* Nb-Au compound NbAu (No. 51): SevenNet-0 (machine-learned potential) (remark: without LO-TO splitting) top zone-centre optical mode 177 cm-1
* strontium silver telluride (SrAg₂Te₂) (No. 139): PBEsol harmonic average of the effective mass of holes over crystal directions 0.396 mₑ, VRH shear modulus G 15.95 GPa, E_VRH 43.27 GPa, elastic tensor component C11 85.72 GPa, elastic tensor component C12 24.44 GPa
* barium copper aluminum silicide (BaCuAlSi₂) (No. 119), uniaxial strain ∥ [001]: +1.6%: r2SCAN cell parameter a 4.372 Å, c-axis length 10.45 Å, mass per unit volume 4.721 g/cm³, avg. NN distance rNN 2.716 Å, shortest Si–neighbor distance in the first coordination shell 2.555 Å, longest Si–neighbour distance in the first coordination sphere 2.562 Å
* Rb2SnGeSbBi (Cm): PET-OMat-S+D3(BJ) (machine-learned potential) B0 24 GPa